First-principles data

Nb$_3$Al (triniobium aluminide) [Pm$\bar{3}$n], unsupported nanowire of diameter 0.77 nm with its axis along [111], made, modeled as a periodic Al$_6$Nb$_{18}$ cell of 24 atoms; RPBE on rescaled r2SCAN geometries (remark: this method missed its lab check on elements' work functions); electron work function 3.42 eV
ScAl [Pm$\bar{3}$m], unsupported nanowire of diameter 0.76 nm with its axis along [100], made, modeled as a periodic Al$_4$Sc$_4$ cell of 8 atoms; PBEsol on rescaled r2SCAN geometries (remark: this method missed its lab check on elements' work functions); electron work function 3.65 eV
H/Au(100) with 23.8 H atoms nm⁻² adsorbed on the originally clean surface, 1.34 nm² slab cell; r2SCAN+rVV10 (remark: a rebuilt layer, which a real surface needn't reach; this method missed its lab check on level shifts); E$_{vac}$ − E$_F$ 5.01 eV; Φ(modified) − Φ(unmodified) -0.11 eV
Ni$_2$Si (dinickel silicide) [Pnma], unsupported nanowire of diameter 0.81 nm with its axis along [010], made, modeled as a periodic Ni$_{12}$Si$_6$ cell of 18 atoms; RPBE on rescaled r2SCAN geometries (remark: this method missed its lab check on elements' work functions; partly reconstructed from the ideal cut); electron work function 4.42 eV
initially bare ZrN(100) with 7.2 × 10¹⁴ N cm⁻² replaced by O, 0.84 nm² slab cell; r2SCAN+rVV10; E$_{vac}$ − E$_F$ 2.61 eV; Φ(modified) − Φ(unmodified) 0.33 eV
Ta$_2$Si (ditantalum silicide) [I4/mcm], suspended (110)-oriented film, 0.29 nm in thickness,, slab of 3 atomic layers cleaved to leave Ta 0.75 Å above the underlying Si plane on each face; RPBE on rescaled r2SCAN geometries (remark: this method missed its lab check on elements' work functions; the relaxation wasn't fully converged); electron work function 3.88 eV
initially clean cubic TaN(100) with 1.3 nm⁻² of N replaced, each by 2 O, 0.77 nm² slab cell; rev-vdW-DF2//r2SCAN+rVV10 (remark: a rebuilt layer, which a real surface needn't reach; r2SCAN+rVV10's magnetism here may be an artefact; the starting surface has a lower form); E$_{vac}$ − E$_F$ 4.18 eV; Φ(modified) − Φ(unmodified) 0.66 eV
an adlayer of cod on Al/Cu-terminated θ-CuAl2(101), 1.41 nm² cell, cod: 1,5-cyclooctadiene; rev-vdW-DF2 (remark: at best metastable in rev-vdW-DF2; a forced packing, past saturation); work function at an adsorbate density of 4.3 nm⁻² 4.08 eV; mean Bader charge per adsorbate at 4.3 per nm² -1.01 e
N/Ir(100) with 10.2 N atoms nm⁻² adsorbed on the originally clean surface, 1.18 nm² slab cell; rev-vdW-DF2//r2SCAN+rVV10 (remark: a rebuilt layer, which a real surface needn't reach; r2SCAN+rVV10 missed its lab check on level shifts); E$_{vac}$ − E$_F$ 5.86 eV; Φ(modified) − Φ(unmodified) 0.06 eV
MoP (molybdenum monophosphide) [P$\bar{6}$m2], suspended (11$\bar{2}$0)-oriented film, 1.13 nm in thickness,, 7 atomic layers thick, top surface covered by an ordered fluorine overlayer at 5.6 atoms nm⁻²; PBEsol on rescaled r2SCAN geometries (remark: this method missed its lab check on elements' work functions); mean work function φ (upper and lower surfaces) 5.32 eV
Re (rhenium) [P6$_3$/mmc], unsupported nanowire of diameter 0.56 nm with its axis along [10$\bar{1}$0], made, 8-atom repeat unit; r2SCAN (remark: this method missed its lab check on elements' work functions); electron work function 3.90 eV
TiSi$_2$ (titanium disilicide) [Cmcm], suspended (110)-oriented film, 1.82 nm in thickness,, 32-layer slab, Si-terminated on both sides, outermost Si–Si interlayer spacing 0.40 Å before relaxation; RPBE on rescaled r2SCAN geometries (remark: this method missed its lab check on elements' work functions); electron work function 4.85 eV